Computed values

Nb3NiSi3 [C2/m]; DFT-r2SCAN; ΔHf: -0.69 eV per atom
orthorhombic CaP2 [Pna2_1]; AFQMC on cohesion (against r²SCAN); cohesive energy correction ΔE_coh from AFQMC: -0.08 eV per atom
trigonal SnGaO3 [P-31m]; DFT-PBEsol; net spin moment: 0.00 μB per atom
orthorhombic VCrSe2Cl2 [Pmm2]; r²SCAN+rVV10; ΔHf: -1.20 eV per atom
tetragonal Ni4Ti4Ge7(3 0 1) slab [I4/mmm], non-spin-polarized; DFT-r2SCAN; electron work function: 4.66 eV
orthorhombic VLa3O6 [Cmc2_1]; r²SCAN+U (remark: the magnetic order is undecided); largest atomic magnetic moment: 1.44 μB; Js: 0.15 T; energy advantage of parallel spin alignment over the best alternative arrangement: 0.0 meV per magnetic atom
MgCr3VS8 [R3m]; DFT-r2SCAN; net spin moment: 0.69 μB per atom
hexagonal AlCr4GeC2 [P-6m2]; DFT-r2SCAN; bulk modulus B: 164 GPa